Simulation summary

Formula  Symmetry  Functional  Remark  Energy of mixing from Hf2SnSiO8 and Ti2SnSiO8 in the I-4m2 structure [meV/atom]
SnTiHfSiO8  No. 119  SevenNet-0+D3(BJ) (machine-learned potential)  doubtful: the cell and its end members may not have kept one structure  -16.16